DFT results

r2SCAN run on Zn₃P₂S₈ (space group P4̄n2, no. 118), (111)-oriented surface, top layer 4 S, then 3 Zn finished: occupied surface-state energy referenced to the valence band top = 0.16 eV, mean in-plane tensile surface stress = -0.2 N/m
r2SCAN+U run on NiPtF6 (space group R-3), (10-14) surface, ending in half a plane of F over half a plane of F and NiPtF2 finished: occupied surface-state energy referenced to the valence band top = 1.09 eV, unoccupied surface-state position below the conduction band edge = 0.29 eV, mean in-plane tensile surface stress = 0.7 N/m
r2SCAN+rVV10 run on CsGdSiS₄ (space group P2₁2₁2₁, no. 19), (011)-oriented surface, top layer half a layer of S, then half a layer of Gd, S, Si, half a layer of S and S finished: occupied surface-state energy referenced to the valence band top = 0.29 eV, mean in-plane tensile surface stress = 0.1 N/m
r2SCAN+U run on spinel ZnFe₂O₄, (110)-oriented surface, top layer half a layer of O, then half a layer of Fe, half a layer of O and ZnFeO₂ finished: occupied surface-state energy referenced to the valence band top = 0.45 eV, mean in-plane tensile surface stress = -0.6 N/m
r2SCAN run on FeGa₂Se₄ (space group P4̄2m, no. 111), (001)-oriented surface, top layer half a layer of Fe, then 2 Se finished: occupied surface-state energy referenced to the valence band top = 0.20 eV, mean in-plane tensile surface stress = -0.3 N/m
r2SCAN run on Ca₄Hf₄O₁₁ (space group Pm, no. 6), (010)-oriented surface, top layer half a layer of Ca₂O, then 2 O finished: occupied surface-state energy referenced to the valence band top = 0.22 eV, unoccupied surface-state position below the conduction band edge = 0.44 eV, mean in-plane tensile surface stress = 1.1 N/m
r2SCAN run on Sr₂YNbO₆ (space group P2₁/c, no. 14), (010)-oriented surface, top layer O, then O and SrO finished: occupied surface-state energy referenced to the valence band top = 0.58 eV, mean in-plane tensile surface stress = 0.8 N/m
r2SCAN run on Ba₂V₃O₉ (space group P2₁, no. 4), (100)-oriented surface, top layer O (out of 3 O), then 2 O (out of 3 O) and V finished: occupied surface-state energy referenced to the valence band top = 0.19 eV, mean in-plane tensile surface stress = 0.2 N/m
r2SCAN+rVV10 run on BiSb₃S₆ (space group P2₁/m, no. 11), (101̄)-oriented surface, top layer S, then Sb and S finished: occupied surface-state energy referenced to the valence band top = 0.34 eV, mean in-plane tensile surface stress = 0.2 N/m
r2SCAN+U run on columbite NiNb₂O₆, (100)-oriented surface, top layer O, then Nb finished: occupied surface-state energy referenced to the valence band top = 0.80 eV, mean in-plane tensile surface stress = -0.5 N/m
r2SCAN run on CaSi₂B₂O₈ (space group P1̄, no. 2), (100)-oriented surface, top layer O, then SiO finished: occupied surface-state energy referenced to the valence band top = 0.24 eV, unoccupied surface-state position below the conduction band edge = 0.20 eV, mean in-plane tensile surface stress = -0.4 N/m
r2SCAN+U run on Sr2FeTaO6 (space group P21/c), (010) surface, ending in half a plane of O over half a plane of O and Sr2FeTaO2 finished: occupied surface-state energy referenced to the valence band top = 0.49 eV, unoccupied surface-state position below the conduction band edge = 0.13 eV, mean in-plane tensile surface stress = 0.2 N/m